First-principles data

| formula | case | theory | remark | result |
|---|---|---|---|---|
| splitting of surface-bound WBr into adsorbed tungsten and bromine atoms on W(110) | - | harmonic transition-state theory on rev-vdW-DF2 | this method missed its lab check on barriers | log10 of the forward rate constant in s⁻¹ (200 °C) 10.0; log10 of the forward rate constant in s⁻¹ (300 °C) 10.4; log10 of the forward rate constant in s⁻¹ (400 °C) 10.7; log10 of the backward rate constant in s⁻¹ (300 °C, per site at unit coverages) 8.9 |
| intermediate in the aqueous cleavage of the Si-Br bond of SiH3-Br by water (helped by HF) | 3 further explicit waters, etchant at 1 mol/L, associative path; at this point: adduct | ωB97M-V/SMD//B3LYP-D4 | - | Si-Br Wiberg bond order (bond to the leaving group) 0.41; intrinsic atomic orbital charge on the central Si 0.86 e; intrinsic atomic orbital charge on the leaving Br -0.65 e; Si-O Wiberg bond order (new bond) 0.44 |